First-principles data

β-Si3N4 (P63/m), started as P63 by r2SCAN → E − E(P63/m) 0.00 meV per atom